Calculated properties

When a magnesium substitutional on hafnium in ordered Hf$_{0.5}$Zr$_{0.5}$O$_2$ [Pc] (spin state with total moment 1 μB for defect charge +1 and 0 μB for defect charge 0, metastable form of the defect at charge 0) is calculated with r2SCAN (remark: the same atoms are lower as another defect; from an extrapolated curve; such values missed their lab check), the relaxation energy (charge +1, from the geometry of charge 0) is 0.89 eV and the Huang Rhys factor (charge +1, from the geometry of charge 0) is 22.
We ran r2SCAN on an O atom (bonded to 1 In and 2 Ga; 3.27 Å from the defect) at interstitial H (charge +1; as a hydroxyl; nearest metals Zn at 2.3 Å, In at 2.7 Å, In at 2.7 Å, In at 2.8 Å and Zn at 3.0 Å) in amorphous InGaZnO4 (cooled at 3 K/ps) (remark: such values missed their lab check; a learned potential made the glass) and found that its quadrupole coupling C_Q of ¹⁷O is 4.83 MHz and its field-gradient asymmetry η is 0.64.
We ran r2SCAN on polar orthorhombic (Pca21) HfO2 with B on 12.5% of the cation sites and compensating vacancies on 3.12% of the O sites (stress-free, one quasi-random Hf28B4O62 cell) (remark: not checked against measurements) and found that its lattice constant a is 5.232 Å, its lattice constant b is 5.093 Å and its lattice constant c is 5.005 Å.
We ran unimolecular rate theory on ωB97M(2)//PBE0-D3(BJ) on gaseous Ru(CH2CHCHCH2)(PhEt) (10 Pa in 100 Pa of N2, PhEt: ethylbenzene) (remark: the same calculation in ωB97M-V missed its lab check on main-group rates; far from the other functionals) and found that its log10 of an upper bound on the total one-step unimolecular decomposition rate in s⁻¹ (100 °C) is -30.4, its log10 of an upper bound on the total one-step unimolecular decomposition rate in s⁻¹ (200 °C) is -19.7, its log10 of an upper bound on the total one-step unimolecular decomposition rate in s⁻¹ (300 °C) is -12.8, its log10 of an upper bound on the total one-step unimolecular decomposition rate in s⁻¹ (400 °C) is -8.0 and its temperature at which an upper bound on the total one-step unimolecular decomposition rate reaches 0.01 s⁻¹ is 585 °C.
We ran PBEsol on Sn at the Σ5 symmetric tilt grain boundary with [001] tilt axis and (310) GB plane in bcc Mo (solute concentration at the boundary of 1 atom/0.78 nm²) (remark: only its sign in r2SCAN was checked against measurements) and found that its Rice-Wang change in the work of separation per solute atom (negative if embrittling) (solute at its most stable site on either fracture surface) is -2.18 eV.
We ran TASK on r2SCAN geometries on Si-site-doped SiGe (F-43m) with 7.3×10²⁰ Tl atoms per cm³ (3.12% of that sublattice) (ordered alloy, neutral dopants in a periodic supercell, undoped r2SCAN lattice parameters, without SOC) (remark: the same calculation in HSE06 missed its lab check) and found that its optical effective mass (undoped host with as many holes in rigid bands) is 0.293 m_e and its unscreened plasma energy (undoped host with as many holes in rigid bands) is 1.86 eV.
We ran r2SCAN+rVV10 on tetrakis(dimethylamido)hafnium adsorbed on a full inhibitor layer of trimethoxy(propyl)silane (bound by Si(nPr)(OMe)3 + H* → SiC5H13O2* + CH4O; 2.0 per nm²) on amorphous TiO$_2$ with 4.1 OH/nm² (surface cell area 1.46 nm²) (remark: one patch of a glass that a learned potential made) and found that its shortest distance from the molecule's N to an inhibitor's H is 2.55 Å, its height of the precursor's Hf above the undisturbed layer's top heavy atom is 0.2 Å and its net Bader charge of the adsorbed molecule is 0.03 e.
We ran r2SCAN ΔSCF on r2SCAN+rVV10 geometries on a C atom (in CH3O2S; bonded to 3 H and S) of reacted MeSO3H (split into CH3O2S (on Ru) and OH (on Ru)) on bare Ru(0001) (coverage 0.99 per nm²) (remark: its lab check passed, but had no case like this; other products may be lower) and found that its core-level C 1s binding energy (from the Fermi level, calibrated to one measured line) is 285.18 eV.
We ran r2SCAN+rVV10 on the etch step (*Si)2(*SiF)Si• + NF3(g) → (*Si)2(*SiF)SiF + NF2(g) (the dangling bond taking F from NF3) on Si(100)-(2×1), with one F on each dimer atom (1.18 nm² cell) and found that its zero-point correction to the activation barrier (from the adsorbed state) is -0.04 eV, its zero-point correction to the transition-state energy (relative to the separated reactants) is -0.02 eV, its zero-point correction to the adsorption energy before reaction is 0.02 eV and its zero-point correction to the reaction energy (from the separated reactants to the separated products) is -0.03 eV.
We ran r2SCAN+rVV10 with PBEsol's Born charges and ε∞ on perovskite-structured BaSnO$_3$ ((001) film at 0% biaxial strain, space group Pm-3m, pseudocubic axes a ≤ b, single domain at 0 K and fixed strain) (remark: not checked against measurements) and found that its mean static permittivity is 18.3, its static permittivity normal to the film is 18.3, its static permittivity along a is 18.3, its static permittivity along b is 18.4 and its static permittivity along c is 18.3.
When the gas-phase reaction Mg(NEt2)2 + NH3 → Mg(NH2)(NEt2) + HNEt2 is calculated with PBE0-D3(BJ) (remark: not checked against measurements), the reaction enthalpy at 298 K is 7.9 kJ/mol and the reaction entropy at 298 K and 1 bar is 38 J/(mol K).
When the reaction [C2H5O]* + MoO2Cl2 → Cl* + [C2H5O]MoO2Cl at a full inhibitor layer of ethanol (bound by EtOH + OH* → C2H5O* + H2O; 4.7 per nm²) on amorphous Ta$_2$O$_5$ with 4.7 OH/nm² (1.27 nm² surface unit cell, gas-phase pressure of 10 Pa) is calculated with transition-state theory on rev-vdW-DF2//r2SCAN+rVV10 (remark: not checked against measurements; from a constrained structure, not a true saddle; one patch of a glass that a learned potential made; the products lie above the transition state; the slab has a lower form; with estimated vibrations), the Arrhenius activation energy of the reaction from the adsorbed state (400 °C) is 0.32 eV, the log10 of the rate constant of the reaction from the adsorbed state in s⁻¹ (400 °C) is 10.8 and the log10 of the reaction probability per collision (400 °C) is -3.2.
When the dissociation of adsorbed SiF$_2$N(CH$_3$)$_2$ into adsorbed SiFN(CH$_3$)$_2$ and adsorbed F on the Ru/Si-terminated (110) surface of CsCl-type RuSi is calculated with RPBE//rev-vdW-DF2 (remark: not checked against measurements), the reaction energy (each species adsorbed separately) is 0.62 eV.
When gaseous NHtBu (name: tert-butylaminyl radical) is calculated with PBE0-D3(BJ)//ωB97X-D3(BJ) (remark: not checked against measurements), the vertical ionization energy is 9.69 eV, the adiabatic ionization energy (the cation is rearranged) is 4.94 eV, the vertical electron affinity is 0.45 eV and the anion vertical detachment energy is 0.68 eV.
We ran B2GP-PLYP-D3(BJ)//ωB97X-D3(BJ) on the gas-phase dissociative electron attachment e⁻ + tBuCOOH → tBu + HOCO⁻ (parent molecule: pivalic acid) (remark: not checked against measurements) and found that its thermochemical threshold energy at 0 K is 2.36 eV.
We ran r2SCAN on diffusion of the W vacancy along the coincidence interface of tetragonal WSi2(110) with N-terminated TiN(111) (domain-matched at 4:9 surface unit cells, 0.2° twist, TiN carrying strains of 1.2% and 0.4%) (remark: this method missed its lab check; an idealized interface) and found that its segregation energy from the same defect in bulk WSi2 (negative if bound) is -2.87 eV.
When D022 TaPd$_3$ [I4/mmm] is calculated with r2SCAN with spin–orbit coupling (remark: not checked against measurements), the squared Drude plasma energy (along a) is 22.3 eV² and the squared Drude plasma energy (along c) is 15.4 eV².
When a Ga atom (bonded to 4 O at 1.83 to 1.91 Å) (the lower in coupling of 2 such) in amorphous In-Ga-O with In:Ga = 3:1 (pristine, quenched model 3) is calculated with HSE06 on r2SCAN geometries (remark: such values missed their lab check; a learned potential made the glass; the sign means little, as η is near 1), the quadrupole coupling C_Q of ⁷¹Ga is -9.2 MHz.
When an isolated system of one neutral indium atom and one neutral lead atom (head-on approach along the lowest potential curve found, at the stated c.m. energy) is calculated with scalar-relativistic LDA (remark: not checked against measurements), the distance of closest approach (at 300 eV) is 1.030 Å, the distance of closest approach (at 1000 eV) is 0.771 Å and the distance of closest approach (at 3000 eV) is 0.567 Å.
We ran scalar-relativistic r2SCAN on an isolated system of one neutral nitrogen atom and one neutral aluminum atom (lowest-lying state found, unrestricted orbitals) and found that its net number of unpaired spins (0.8 Å apart) is 0.00, its net number of unpaired spins (0.9 Å apart) is 0.00, its net number of unpaired spins (1 Å apart) is 0.00 and its net number of unpaired spins (1.5 Å apart) is 2.
We ran ωB97M-V/SMD//B3LYP-D4 on the H$_3$PO$_4$-assisted hydrolysis of the Si–Si bond in the silicon cluster model SiH(SiH$_3$)(OH)-SiH$_3$ in aqueous solution (with 3 extra explicit water molecules and 1 M etchant, via an associative route) (remark: this method missed its lab check) and found that its Gibbs energy barrier at 25 °C (largest rise from the reactants or any minimum reached first) is 105.7 kJ/mol, its log10 of the Eyring rate per bond in s⁻¹ (25 °C, 1 mol/L of etchant) is -5.7 and its log10 of the second-order Eyring rate constant per bond in L mol⁻¹ s⁻¹ (25 °C, dilute limit) is -5.7.
We ran transition-state theory on r2SCAN+rVV10 on MoCl5 adsorbed on a full inhibitor layer of pivalic acid (bound by tBuCOOH → C5H9O2* + ½ H2; 3.9 per nm²) on bare TiN(100) surface (1.78 nm² surface unit cell, gas-phase pressure of 10 Pa) (remark: not checked against measurements; each molecule is taken to wait as the bound ion; the adsorbed precursor is ionized, so this holds only at about one per cell; the reference layer relaxed to a lower form; with estimated vibrations) and found that its log10 of the equilibrium fractional coverage by the intact molecule, ignoring reactions (400 °C) is -1.7.
We ran scalar-relativistic r2SCAN on an isolated system of one neutral neon atom and one neutral osmium atom (lowest-energy electronic solution found) and found that its highest occupied orbital energy (1.2 Å apart) is -4.30 eV, its highest occupied orbital energy (1.3 Å apart) is -4.00 eV, its highest occupied orbital energy (1.4 Å apart) is -3.84 eV, its highest occupied orbital energy (1.5 Å apart) is -3.93 eV, its highest occupied orbital energy (1.6 Å apart) is -4.23 eV and its highest occupied orbital energy (1.8 Å apart) is -4.71 eV.
We ran RPBE//rev-vdW-DF2 on SiClI* → SiCl* + I* on the Si-terminated tetragonal WSi$_2$(112) surface (remark: the saddle is mainly another motion than the bond's breaking) and found that its activation barrier from the adsorbed reactant is 0.08 eV.
When ScNiSn [Pnma] (r2SCAN structure, axes b < a < c) is calculated with PBEsol, the mean Fermi velocity is 4.36 ×10⁵ m/s.
We ran ωB97X-D3(BJ) on the activated complex in the gas-phase protolytic reaction between TaBr$_5$ and HCl that yields TaBr$_4$Cl and HBr (reaction path with spin multiplicity 1) and found that its H-Br distance (forming bond) is 1.66 Å and its H-Br Mayer bond order (forming bond) is 0.50.
We ran B2GP-PLYP-D3(BJ)//ωB97X-D3(BJ) on gaseous VO2F (name: fluorodioxovanadium) (remark: not checked against measurements; the double hybrid and the other functionals disagree; spin-contaminated) and found that its vertical ionization energy is 12.92 eV and its adiabatic ionization energy is 12.49 eV.
When interstitial H in wurtzite AlN [P63mc] (in the lowest form on its migration path) is calculated with HSE06 (remark: not checked against measurements), the lowest principal value of the elastic dipole (positive if it expands the crystal) (charge -1, Fermi level at the valence band top) is 2.5 eV, the middle principal value of the elastic dipole (positive if it expands the crystal) (charge -1, Fermi level at the valence band top) is 6.9 eV and the highest principal value of the elastic dipole (positive if it expands the crystal) (charge -1, Fermi level at the valence band top) is 6.9 eV.
We ran ωB97M-V//ωB97X-D3(BJ) on the gas-phase dissociative electron attachment e⁻ + NbMe2 → NbMe⁻ + CH3 (remark: not checked against measurements; a ground state's spin is unsure) and found that its thermochemical threshold energy at 0 K is 2.14 eV.
When the reaction O-SiH2(NHtBu)* + NH3 → O-SiH2(NH2)* + tBuNH2 (co-reactant's ligand exchange; following O-H* + SiH2(NHtBu)2 → O-SiH2(NHtBu)* + tBuNH2; the grafted Si is bonded to one O of the surface) on α-cristobalite SiO$_2$(101) with 4.9 single Si-OH groups per nm² (1.63 nm² supercell) is calculated with transition-state theory on ωB97M-V//r2SCAN+rVV10 (remark: r2SCAN+rVV10 missed its lab check on barriers; a higher saddle may lie on the way; a lower path may exist; the products lie above the transition state), the log10 of the rate constant of crossing the barrier in s⁻¹ (from the adsorbed state, 300 °C) is 3.7 and the log10 of the rate constant of crossing the barrier in s⁻¹ (from the adsorbed state, 400 °C) is 4.8.
We ran r2SCAN-D4//ωB97X-D3(BJ) on the gas-phase ion-pair formation e⁻ + Mo(iPr)Cl5 → Mo(iPr)Cl4⁺ (rearranged) + Cl⁻ + e⁻ (remark: not checked against measurements) and found that its thermochemical threshold energy at 0 K is 5.78 eV.
We ran r2SCAN+rVV10 on the reaction Si-O + NH3 → Si-NH2 + H-O of one molecule with one Si-O bond in amorphous-phase Si$_4$O$_5$N$_2$ (TS, one typical site with d(Si–O) = 1.62 Å and ∠Si–O–Si = 124° before reaction, attacked Si bound to 3 O + 1 N, leaving O to 2 Si) (remark: a learned potential made the glass; the attacked bond doesn't fully break) and found that its imaginary wavenumber with the rest of the glass held still is 132 cm-1, its distance from the attacked Si to the leaving O is 1.84 Å, its distance from the attacked Si to the molecule's N is 1.79 Å, its distance from the molecule's N to the transferred H is 1.99 Å and its distance from the leaving O to the transferred H is 0.98 Å.